Computed values

* Li2BrCl (R-3m, No. 166): DFT (PBE) (remark: doubtful: it includes the strain energy of another functional's geometry) energy relative to the P4/mmm ordering -5.112 meV/atom